Calculated properties

We ran scattering in proportion to the density of states in r2SCAN on wurtzite ZnS in P6$_3$mc, no. 186 (temperature: 900, doping: 20) and found that its Seebeck coefficient at 900 K and an electron concentration of 10²⁰ cm⁻³ with a scattering rate proportional to the density of states is -44 uV/K and its S (p = 10²⁰ cm⁻³, T = 900 K, τ⁻¹ ∝ DOS) is 282 uV/K.